[r2SCAN+rVV10] YInTe₂ (P2/m): C11 = 66.2 GPa, C12 = 14.8 GPa, C13 = 20.5 GPa, C22 = 54.0 GPa, C23 = 17.7 GPa, C33 = 46.9 GPa
[r2SCAN] La₂MgSnO₆ (P2₁/c): C46 = 3.0 GPa
[r2SCAN] TaMnB₃ (Cmcm): C44 = 216 GPa, C55 = 244 GPa, C66 = 220 GPa
[r2SCAN] CoNi (C2): C11 = 364 GPa, C12 = 187 GPa, C13 = 131 GPa, C22 = 358 GPa, C23 = 120 GPa, C33 = 407 GPa
[r2SCAN+rVV10] Rb₃Pr₃P₄S₁₆ (P1̄): C45 = 1.2 GPa, C46 = -0.6 GPa, C56 = 6.6 GPa
[r2SCAN] V₂O₅ (C2/m): C11 = 201 GPa, C12 = 116 GPa, C13 = 43.2 GPa, C22 = 246 GPa, C23 = 28.9 GPa, C33 = 34.1 GPa
[r2SCAN] Sr₂CuAl₇ (P4̄m2): C11 = 102 GPa, C12 = 36.5 GPa, C13 = 39.5 GPa, C33 = 119 GPa, C44 = 35.5 GPa, C66 = 37.6 GPa
[r2SCAN+rVV10] Sc₄Sb₃Te (Cmmm): C44 = 31.3 GPa, C55 = 72.6 GPa, C66 = 31.3 GPa
[r2SCAN] B2 CoSi: C11 = 324 GPa, C12 = 162 GPa, C44 = 101 GPa
[r2SCAN+rVV10] CsDySiS₄ (P2₁2₁2₁): C11 = 57.9 GPa, C12 = 16.4 GPa, C13 = 11.1 GPa, C22 = 75.7 GPa, C23 = 11.7 GPa, C33 = 51.5 GPa
[r2SCAN] BaRhIn (P2₁/c): C44 = 15.4 GPa, C55 = 14.8 GPa, C66 = 13.3 GPa, C15 = -5.6 GPa, C25 = -9.4 GPa, C35 = 2.1 GPa
[r2SCAN] AuSn₂As (R3̄m): C11 = 106 GPa, C12 = 39.5 GPa, C13 = 65.3 GPa, C33 = 115 GPa, C44 = 49.9 GPa, C14 = 17.8 GPa
[r2SCAN] Mg₂ZnO₃ (Cc): C11 = 219 GPa, C12 = 99.3 GPa, C13 = 80.1 GPa, C22 = 219 GPa, C23 = 79.5 GPa, C33 = 240 GPa
[r2SCAN] LaCu3 (R-3m): C11 = 148 GPa, C12 = 66.3 GPa, C13 = 52.0 GPa, C33 = 116 GPa, C44 = 17.6 GPa, C14 = 8.7 GPa
[r2SCAN] LiMg₄V₃O₁₂ (I4̄2d): C11 = 212 GPa, C12 = 101 GPa, C13 = 78.4 GPa, C33 = 139 GPa, C44 = 56.7 GPa, C66 = 66.4 GPa
[r2SCAN+U] MnFe(BO₃)₂ (P1̄): C11 = 437 GPa, C12 = 136 GPa, C13 = 111 GPa, C22 = 323 GPa, C23 = 93.2 GPa, C33 = 234 GPa
[r2SCAN] La₂TeO₆ (P2₁2₁2₁): C44 = 40.2 GPa, C55 = 51.0 GPa, C66 = 60.4 GPa
[r2SCAN] Ca₄Bi₆O₁₃ (Amm2): C11 = 137 GPa, C12 = 35.8 GPa, C13 = 50.7 GPa, C22 = 88.3 GPa, C23 = 33.0 GPa, C33 = 131 GPa
[r2SCAN+rVV10] SnGeOF₂ (C2/m): C11 = 41.0 GPa, C12 = 5.3 GPa, C13 = 25.6 GPa, C22 = 29.4 GPa, C23 = 9.7 GPa, C33 = 59.2 GPa
[r2SCAN] LiCaSn (P-6m2): C11 = 79.8 GPa, C12 = 22.0 GPa, C13 = 14.5 GPa, C33 = 60.2 GPa, C44 = 29.4 GPa
[r2SCAN] Ti₃IrO (Cmcm): C44 = 67.8 GPa, C55 = 114 GPa, C66 = 112 GPa
[r2SCAN+rVV10] Sr₂ZnAs₂ (Cmc2₁): C44 = 25.1 GPa, C55 = 38.3 GPa, C66 = 38.9 GPa
[r2SCAN+rVV10] BaMnS₂ (Cmcm): C11 = 103 GPa, C12 = 48.3 GPa, C13 = 25.6 GPa, C22 = 94.3 GPa, C23 = 31.5 GPa, C33 = 69.6 GPa
[r2SCAN] CaP₅ (P2₁/m): C46 = -5.8 GPa
[r2SCAN] PrIrIn₅ (P4/mmm): C11 = 149 GPa, C12 = 41.2 GPa, C13 = 50.2 GPa, C33 = 135 GPa, C44 = 40.9 GPa, C66 = 39.8 GPa
[r2SCAN+rVV10] YCoB (P4/nmm): C11 = 255 GPa, C12 = 56.5 GPa, C13 = 44.8 GPa, C33 = 127 GPa, C44 = 50.9 GPa, C66 = 113 GPa
[r2SCAN] CaPtCd (Pnma): C11 = 108 GPa, C12 = 57.3 GPa, C13 = 51.5 GPa, C22 = 98.3 GPa, C23 = 75.4 GPa, C33 = 124 GPa
[r2SCAN] Sr₂BiIn₃O₈ (R3m): C11 = 159 GPa, C12 = 87.2 GPa, C13 = 65.3 GPa, C33 = 138 GPa, C44 = 18.0 GPa, C14 = 2.7 GPa
[r2SCAN+rVV10] AgSbS₃ (R3̄): C11 = 141 GPa, C12 = 57.6 GPa, C13 = 17.0 GPa, C33 = 41.6 GPa, C44 = 5.8 GPa, C14 = 0.1 GPa
[r2SCAN] LaAuAl₂ (Cmcm): C11 = 144 GPa, C12 = 75.7 GPa, C13 = 70.1 GPa, C22 = 156 GPa, C23 = 35.7 GPa, C33 = 145 GPa
[r2SCAN] Mg₂Rh₃In (Cmmm): C44 = 90.7 GPa, C55 = 91.5 GPa, C66 = 57.8 GPa
[r2SCAN] Y₂Pt₆B (Fm3̄m) (remark: elastically unstable): C11 = 244 GPa, C12 = 160 GPa, C44 = -34.1 GPa